Calculated properties

ordered Sr₀.₅Ca₁.₅ScAg₄Ge₃ (No. 42); HISS (remark: doubtful: it includes the strain energy of another functional's geometry); enthalpy of mixing ΔH_mix from the P4̄m2 end members Ca₂ScAg₄Ge₃ and Sr₂ScAg₄Ge₃: 2.009 meV atom⁻¹
Ag4 Ca1 Ge3 Sc1 Sr1 (No. 24); HISS (remark: doubtful: it includes the strain energy of another functional's geometry); enthalpy of mixing ΔH_mix from the P4̄m2 end members Ca₂ScAg₄Ge₃ and Sr₂ScAg₄Ge₃: 2.449 meV atom⁻¹